First-principles data

With r²SCAN, we obtain for rhombohedral calcium acetylide (R-3m, #166) an ab-plane effective electron mass of 0.74 m_e and a m_e*[001] of 1.1 m_e.
With r²SCAN, we obtain for hexagonal magnesium rhodium tin silicide Mg4Rh2SnSi (P-6m2, #187) an optical reflectivity R at 450 nm of 46 %, an optical reflectivity R at 550 nm of 55 %, an optical reflectivity R at 633 nm of 55 % and an optical reflectivity R at 650 nm of 55 %.
Calculations on Zr4TaAl3 (I4/mcm) with r²SCAN yield a DOS(E_F) of 0.60 per eV per atom.
With r²SCAN, we obtain for rhombohedral platinum boride Pt3B2 (R-3c, #167) an average interband dielectric loss factor ε″ over the 800–2500 nm band of 18.
Calculations on hexagonal bismuth niobium telluride BiNb3Te3 (P63/m, #176) with r2SCAN+rVV10 yield an average interband dielectric loss factor ε″ over the 800–2500 nm band of 18.
Calculations on Cs3TeO3F3 (R3) with r²SCAN yield an ab-plane effective electron mass of 0.73 m_e and a m_e*[001] of 0.70 m_e.
With r²SCAN, we obtain for Sr2Ag3Zn5 (Ibam) a plasma energy ħω_p of 4.35 eV, an rms band velocity at the Fermi level of 6.09 ×10⁵ m/s, an electrical resistivity times electron MFP of 17.2 ×10⁻¹⁶ Ω m², a lowest plasma frequency ω_p of 3.93 eV, a largest principal value of ω_p of 4.92 eV and a resistivity × MFP along the best axis of 13.8 ×10⁻¹⁶ Ω m².
With r2SCAN + SOC, we obtain for orthorhombic rubidium strontium niobium oxide RbSr2NbO5 (Immm, #71) an E_g (r2SCAN+SOC) of 3.28 eV.
Calculations on triclinic C16H13Cl5CoN4 (P-1, #2) with r2SCAN+rVV10 yield an average atomic basin volume of cobalt from Bader analysis of 12.6 Å3, an average atomic basin volume of carbon from Bader analysis of 9.7 Å3, an average atomic basin volume of nitrogen from Bader analysis of 13.2 Å3, an average atomic basin volume of hydrogen from Bader analysis of 4.8 Å3 and an average atomic basin volume of chlorine from Bader analysis of 32.3 Å3.
Calculations on triclinic C12H11I2N2ORh (P-1, #2) with r2SCAN+rVV10 yield a closest H–C contact distance of 1.08 angstrom, a closest C–O contact distance of 1.14 angstrom, a closest N–C contact distance of 1.33 angstrom, a closest Rh–C contact distance of 1.83 angstrom and a closest Rh–I contact distance of 2.69 angstrom.
Calculations on orthorhombic titanium iridium silicide Ti2Ir5Si (Pbam, #55) with r²SCAN yield a worst-axis resistivity scaling figure of merit ρ_0 × λ of 47.8 ×10⁻¹⁶ Ω m².
With r²SCAN, we obtain for RbAg2F3 (Pmmn) an avg. Bader charge (Rb) of 0.89 e, an avg. Bader charge (Ag) of 0.72 e and an avg. Bader charge (F) of -0.78 e.
With r2SCAN+rVV10, we obtain for Cs2NaRhBr6 (P-3m1) an effective hole mass parallel to the ab plane of 4.9 m_e and an effective hole mass along the crystallographic c axis of 5.5 m_e.
With r²SCAN, we obtain for tetragonal Cr4Mn5 intermetallic (I4/mmm, #139) an E_form of 0.0 eV/atom.
With GW (G₀W₀@r2SCAN), we obtain for tetragonal STO (P4mm, #99) a theoretical direct gap E_g^dir of 4.10 eV, a Z(VBM) of 0.74, a quasiparticle weight at the conduction band minimum of 0.75, a theoretical electronic band gap E_g with SOC included of 3.63 eV and a theoretical minimum direct band gap with spin-orbit coupling of 4.08 eV. Experiment gives SrTiO3 (cubic perovskite, Pm-3m) a smallest direct gap of 3.75 eV (Γ-Γ) and a band gap of 3.1 eV.
Calculations on orthorhombic titanium vanadium phosphide TiVP (Pnma, #62) with r²SCAN yield a Ti 3d partial density of states at the Fermi level per eV per Ti atom of 0.60, a V 3d partial density of states at the Fermi level per eV per V atom of 0.56 and a P 3p partial density of states at the Fermi level per eV per P atom of 0.055.